DFT results

compound & space group & case & method & remark & result \\
\hline
TiTa4W3 & Pmmm & (001) surface & RPBE & - & DFT (RPBE) adsorption energy for H* -0.963 eV \\
Sn2Cu2Ca & P4/nmm, #129 & (112)-oriented surface, slab: large & RPBE & - & DFT (RPBE) adsorption energy for H* -0.268 eV; ΔE_ads(CO) at the RPBE level -0.70 eV; RPBE adsorption energy of H relative to that of CO 0.43 eV \\
Zn2GeTe4 & I-42m, #121 & (101)-oriented surface & RPBE & - & DFT (RPBE) adsorption energy for H* 0.65 eV \\
Pd5Ge2 & C2/c, #15 & (11-2)-oriented surface & RPBE & - & DFT (RPBE) adsorption energy for H* -0.38 eV \\
TiErSi & P4/nmm, #129 & (001)-oriented surface & RPBE & - & DFT (RPBE) adsorption energy for H* -0.22 eV; ΔE_ads(OH) at the RPBE level -1.498 eV; RPBE adsorption energy of H relative to that of OH 1.28 eV \\
Ta3Se2 & I4/mmm, #139 & (001)-oriented surface & RPBE & - & DFT (RPBE) adsorption energy for H* 0.48 eV \\
Zr4Co4Ge7 & I4/mmm & (100) surface & RPBE & - & DFT (RPBE) adsorption energy for H* -0.91 eV \\
ScMg5Pd6 & P2/m & (001) surface & RPBE & - & DFT (RPBE) adsorption energy for H* -0.20 eV \\
NiZr5Sb3 & P63/mcm, #193 & (10-10)-oriented surface & RPBE & - & DFT (RPBE) adsorption energy for H* -0.87 eV \\
NbO & Pm-3m, #221 & (100)-oriented surface & RPBE & - & DFT (RPBE) adsorption energy for H* -0.463 eV \\
Ir2AlO6 & P321, #150 & (10-10)-oriented surface & RPBE & - & DFT (RPBE) adsorption energy for H* -1.20 eV \\
TiNiF6 & R-3, #148 & (01-12)-oriented surface & RPBE & relaxed again to an a axis 12% longer than its try's & DFT (RPBE) adsorption energy for H* 1.04 eV \\
CdTl2Te2 & P21/c, #14 & (100)-oriented surface & RPBE & relaxed again to a b axis 16% longer than its try's & DFT (RPBE) adsorption energy for H* 1.57 eV \\
PdAcSi & P63/mmc, #194 & (10-12)-oriented surface & RPBE & - & DFT (RPBE) adsorption energy for H* -0.308 eV; ΔE_ads(CO) at the RPBE level -0.90 eV; RPBE adsorption energy of H relative to that of CO 0.59 eV \\
NiLaAs2 & I-4m2, #119 & (110)-oriented surface & RPBE & - & DFT (RPBE) adsorption energy for H* 0.37 eV; DFT (RPBE) adsorption energy for S* -0.372 eV; ΔE_H* − ΔE_S* (RPBE) 0.74 eV \\
Nb5Ga3 & I4/mcm & - & RPBE & - & DFT (RPBE) adsorption energy for H* -1.03 eV; DFT (RPBE) adsorption energy for N* -2.37 eV; ΔE_H* − ΔE_N* (RPBE) 1.34 eV \\